According to DFT (PBEsol), MnRhP (Pnma, orthorhombic) has a DOS within ~0.4 eV of E_F of 0.413 states/eV per atom, a spin polarization near the Fermi level of -20.15 %, a Voigt–Reuss–Hill shear modulus of 81.75 GPa, an aggregate Young's modulus Y (VRH) of 216.8 GPa, a largest local magnetic moment (spin contribution) of 3.012 μ_B and a VRH Poisson's ratio of 0.326. At the HLE17 level, a 2D slab of SnPt3S8 (P2/m, monoclinic) (1 ML) shows an E_vac − E_CBM of 6.08 eV. According to HISS, a (010)-oriented ordered Cd0.2Hg0.4Zn0.4Se surface (Imm2, orthorhombic) (8.3 Å slab) has an E_vac − E_CBM of 4.21 eV. According to SG4, a (010)-oriented Zr2Ti3RuN6 surface (C2/m, monoclinic) (4.6 Å slab) (remark: doubtful: it includes the strain energy of another functional's geometry) has a specific surface energy of 2.78 J/m². At the SCAN+rVV10 level, a (001)-oriented Sc2MoO6 surface (P42/mnm, tetragonal) (13.9 Å slab) shows a computed band-gap energy of 2.14 eV. At the PBEsol+D3 level, a neutral vacancy on the In sublattice (V_In) in famatinite-type In0.25Ga0.75P (32-atom host supercell) shows a computed width of the largest electronic gap close to E_F of 1.104 eV and a computed gap between the highest occupied and lowest unoccupied levels of 0.000 eV. At the DFT (LDA) level, S at the Se position (S_Se) in Sc4Sb3Se (Pmm2, orthorhombic) (substituted fraction x = 1/4) shows a DOS within ~0.4 eV of E_F of 0.410 states/eV per atom. At the SOGGA level, ordered CaPdSn0.5Ge1.5 (Cm, monoclinic) (remark: doubtful: it includes the strain energy of another functional's geometry) shows a mixing energy relative to CaPdSn2 and CaPdGe2 in the Cmcm structure of 12.91 meV atom⁻¹. At the r2SCAN+SOC level, a (010)-oriented Mg4La2IrRh surface (Amm2, orthorhombic) (10.4 Å slab) (remark: doubtful: it includes the strain energy of another functional's geometry) shows a specific surface energy of 0.97 J/m². At the PET-OMAD-S (machine-learned potential) level, MgTiRhPt (P-42m, tetragonal) shows a stiffness matrix element C11 of 144.3 GPa, a stiffness matrix element C12 of 202.2 GPa, a stiffness matrix element C13 of 130.5 GPa, a stiffness matrix element C33 of 212.1 GPa, a stiffness matrix element C44 of 75.76 GPa and a Γ-point frequency of the computational cell's topmost phonon branch of 353.4 cm⁻¹. At the DFT (r2SCAN) level, ZrMoN2 (P31m, trigonal) shows a ΔH_f of -1.18 eV per atom. At the WC level, a (100) slab of SrPt2ZnGe (around 9 Å in thickness, indices relative to the ordered structure's axes) shows a workfunction of 3.82 eV. At the DFT (r2SCAN) level, F at the O position (F_O) (site 2 of 6) in ordered Hf2.5Zr0.5N2O3 (Cm, monoclinic) (16.7% F-doped) shows an a of 10.41 Å, a b-axis lattice constant of 4.125 Å, a cell parameter along the c axis of 10.58 Å, a mean dopant–neighbour distance over the 3 closest atoms of 2.290 Å and a per-atom volume change ΔV/V_0 of 1.249 %. According to HISS, AlIn8As9 (Cm, monoclinic) (dopants close together) has a computed width of the largest electronic gap close to E_F of 0.970 eV and a computed gap between the highest occupied and lowest unoccupied levels of 0.970 eV. At the DFT (PBEsol) level, Mn at the Cr position (Mn_Cr) (site 2 of 3) in Cr5B6 (Cmmm, orthorhombic) (substituted fraction x = 1/20) shows a DOS within ~0.4 eV of E_F of 0.668 states/eV per atom, a spin polarization near the Fermi level of 2.07 %, a total spin moment m_s of the cell of 0.978 μ_B and a largest local magnetic moment (spin contribution) of 0.845 μ_B. At the DFT (r2SCAN) level, N at the C position (N_C) in TiTa2C2 (C2/c, monoclinic) (substituted fraction x = 1/12) shows an a of 5.364 Å, a b-axis lattice constant of 9.299 Å, a cell parameter along the c axis of 5.375 Å, a mean dopant–neighbour distance over the 6 closest atoms of 2.166 Å and a per-atom volume change ΔV/V_0 of -0.562 %. According to DFT (PBEsol), a (100) slab of Hf2In5 (roughly 10 Å in thickness, outermost In sites occupied by Tl) has a workfunction of 3.84 eV. According to DFT (r2SCAN), a (11-20)-oriented α-titanium(III) oxide surface (5.0 Å slab) has a DOS within ~0.2 eV of E_F of 0.433 states/eV per atom. At the LDA+U level, Li at the Ga position (Li_Ga) in alpha-gallium oxide (substituted fraction x = 1/16) shows a total spin moment m_s of the cell of 2 μ_B and a largest local magnetic moment (spin contribution) of 0.261 μ_B. According to DFT (PBEsol), a neutral vacancy on the Sr sublattice (V_Sr) (site 2 of 2) in SrBiO3 (R3, rhombohedral) (30-atom host supercell) (remark: doubtful: the cell isn't fully relaxed) has a total spin moment m_s of the cell of 0.536 μ_B and a largest local magnetic moment (spin contribution) of 0.070 μ_B. At the r2SCAN+SOC level, a neutral Zr-on-Hf antisite (Zr_Hf) in HfZrCS (R3m, rhombohedral) (28-atom cell, chemical potentials of the pure elements) (remark: doubtful: it includes the strain energy of another functional's geometry) shows a formation enthalpy of -0.07 eV. According to DFT (PBEsol), a neutral Nb-on-Mo antisite (Nb_Mo) in Nb4MoCN4 (P3m1, trigonal) (40-atom cell, chemical potentials of the pure elements) has a formation enthalpy of -0.86 eV. According to MS2, Cd3HgS4 (Amm2) has a computed band-gap energy of 0.87 eV. According to TPSS, W substituting for Zr (site 1 of 2) in Hf4Zr3Ti (Pmn21) (1 in 12) has a DOS within ~0.4 eV of E_F of 1.113 states/eV per atom.